{"formula": "Ni3GeSi2", "sg": "#11", "case": "(100) surface, d_slab = 11.4 Å", "xc": "r²SCAN", "average DOS within approximately ±0.2 eV of the Fermi level [states/eV per atom]": 0.336}
{"formula": "Au5Sn", "sg": "#155", "xc": "HSE", "average DOS within approximately ±0.2 eV of the Fermi level [states/eV per atom]": 0.221}
{"formula": "NaOsO3", "sg": "Pnma", "case": "(100) surface, 10.7 Å film", "xc": "vdW-DF", "remark": "doubtful", "average DOS within approximately ±0.2 eV of the Fermi level [states/eV per atom]": 0.339}
{"formula": "Pt4Sn", "sg": "#74", "xc": "GGA-PBEsol", "average DOS within approximately ±0.2 eV of the Fermi level [states/eV per atom]": 0.661}
{"formula": "BiSb2Te4", "sg": "R-3m", "xc": "HSE03", "remark": "doubtful", "average DOS within approximately ±0.2 eV of the Fermi level [states/eV per atom]": 0.453}
{"formula": "Mg2Pt4Pd2B", "sg": "#139", "case": "(101) surface, d_slab = 18.6 Å", "xc": "r²SCAN", "average DOS within approximately ±0.2 eV of the Fermi level [states/eV per atom]": 0.446}
{"formula": "SnCoGe", "sg": "#216", "case": "(110) surface, d_slab = 6.2 Å", "xc": "HSE", "average DOS within approximately ±0.2 eV of the Fermi level [states/eV per atom]": 0.416}
{"formula": "ordered In0.5Ga0.5As0.5Sb0.5", "sg": "#99", "case": "(110) surface, d_slab = 8.1 Å", "xc": "TM", "average DOS within approximately ±0.2 eV of the Fermi level [states/eV per atom]": 0.185}
{"formula": "Ti3GaC", "sg": "P4/mbm", "xc": "GGA-PBEsol", "average DOS within approximately ±0.2 eV of the Fermi level [states/eV per atom]": 0.603, "polycrystalline shear modulus in the Voigt-Reuss-Hill approximation [GPa]": 99.31, "polycrystalline Young's modulus (Hill) [GPa]": 248.4, "second-order elastic constant C11 [GPa]": 290.6, "second-order elastic constant C12 [GPa]": 101.9, "second-order elastic constant C13 [GPa]": 99.01}
{"formula": "CaIrP", "sg": "#198", "case": "(001) surface, d_slab = 6.1 Å", "xc": "HSE12s", "average DOS within approximately ±0.2 eV of the Fermi level [states/eV per atom]": 0.469}
{"formula": "TaCo5Al4", "sg": "#123", "xc": "mBEEF", "average DOS within approximately ±0.2 eV of the Fermi level [states/eV per atom]": 0.322}
{"formula": "Cs2NbCl4I2", "sg": "#139", "case": "(100) surface, d_slab = 3.9 Å", "xc": "GGA-PBEsol", "average DOS within approximately ±0.2 eV of the Fermi level [states/eV per atom]": 1.674}
{"formula": "Hf2Ru6C", "sg": "#225", "xc": "GGA-PBEsol", "average DOS within approximately ±0.2 eV of the Fermi level [states/eV per atom]": 0.991, "polycrystalline shear modulus in the Voigt-Reuss-Hill approximation [GPa]": 129.8, "polycrystalline Young's modulus (Hill) [GPa]": 336.7, "second-order elastic constant C11 [GPa]": 404.0, "second-order elastic constant C12 [GPa]": 211.8, "second-order elastic constant C44 [GPa]": 158.9}
{"formula": "Hf4Ru3Ir", "case": "film, in (100) orientation,, film thickness ~11 Å, {110}-oriented with respect to the parent cubic axes", "xc": "mBEEF", "average DOS within approximately ±0.2 eV of the Fermi level [states/eV per atom]": 0.511}
{"formula": "CaYIr2Ga", "sg": "#44", "xc": "BEEF-vdW", "average DOS within approximately ±0.2 eV of the Fermi level [states/eV per atom]": 0.542}
{"formula": "Zn3Al", "sg": "#123", "case": "(110) surface, d_slab = 5.9 Å", "xc": "DFT-LDA", "remark": "doubtful", "average DOS within approximately ±0.2 eV of the Fermi level [states/eV per atom]": 0.469}
{"formula": "Zr5Ru4Ni", "sg": "P4/mmm", "xc": "DFT-LDA", "average DOS within approximately ±0.2 eV of the Fermi level [states/eV per atom]": 0.634}
{"formula": "Pd6NiAl2", "sg": "#69", "case": "(010) surface, d_slab = 10.3 Å", "xc": "r²SCAN", "average DOS within approximately ±0.2 eV of the Fermi level [states/eV per atom]": 0.660}
{"formula": "NbMo4", "sg": "#69", "case": "(010) surface, d_slab = 6.7 Å", "xc": "HSE", "average DOS within approximately ±0.2 eV of the Fermi level [states/eV per atom]": 0.698}
{"formula": "AuAg4", "sg": "#166", "case": "(10-11) surface, d_slab = 4.9 Å", "xc": "vdW-DF-C09", "average DOS within approximately ±0.2 eV of the Fermi level [states/eV per atom]": 0.270}
{"formula": "Ti2GaC MAX phase", "sg": "P63/mmc", "case": "(10-10) surface, 7.9 Å film", "xc": "HSEsol", "remark": "doubtful", "average DOS within approximately ±0.2 eV of the Fermi level [states/eV per atom]": 0.439}
{"formula": "ordered Hf0.5Ti0.5Ni", "sg": "#166", "case": "(11-20) surface, d_slab = 6.2 Å", "xc": "HSE", "average DOS within approximately ±0.2 eV of the Fermi level [states/eV per atom]": 0.627}
{"formula": "CoCuSnBi", "sg": "#156", "xc": "DFT-LDA", "average DOS within approximately ±0.2 eV of the Fermi level [states/eV per atom]": 0.651, "mean Fermi speed [10⁵ m/s]": 4.756}
{"formula": "TiPt2Cu", "sg": "#123", "case": "(110) surface, d_slab = 11.4 Å", "xc": "r2SCAN+SOC", "average DOS within approximately ±0.2 eV of the Fermi level [states/eV per atom]": 0.359}